First-principles data

crystal & space group & theory & energy above hull [meV/atom] & cohesive energy [eV/atom] & density [g/cm³] \\
\hline
Ca1 F1 H1 O1 & No. 31 & r2SCAN meta-GGA & 17 & 4.87 & 2.60 \\